Simulation summary

- TiNbRh6In4 intermetallic (I4/mmm): optB88-vdW (remark: doubtful: it includes the strain energy of another functional's geometry) excess enthalpy over a mechanical mixture of P4/mmm TiRh3In2 and P4/mmm NbRh3In2 16.25 meV per atom
- Hf3Ni2Si4 (hafnium nickel silicide) (C2/m): GGA-PBEsol D(E) averaged from about 0.4 eV below to about 0.4 eV above EF 0.360 states/eV per atom
- ScMg2Cu2 intermetallic (P-1): HSE12s (remark: doubtful: the cells may differ in a second way, such as a distortion that only some of them made, so their differences needn't come from the stated change) D(E) averaged from about 0.4 eV below to about 0.4 eV above EF 0.473 states/eV per atom
- Fe2Co3Pt4 intermetallic (C2/m), (001)-oriented surface, 22.5 Å slab: GGA-PBEsol D(E) averaged from about 0.2 eV below to about 0.2 eV above EF 0.976 states/eV per atom, degree of spin polarisation around EF -55.65 %, largest local magnetic moment (spin contribution) 2.924 μB